First-principles data

uncovered (110) face of tungsten, surface W atom (bonded to 10 W, and to S of the adsorbate; level with the adsorbate-free surface's top heavy atom; one of 3 alike) beside reacted H2S (split into S (on W) and 2 × H (on W)), coverage 0.88 per nm² by r²SCAN on r²SCAN+rVV10 geometries (remark: other products may be lower) -> W Bader charge (ground state) 0.18 e, Bader charge of W with the core hole (hole charge included) -0.40 e, CLS_max − CLS_min for W 4f7/2 over like atoms (initial state) 0.09 eV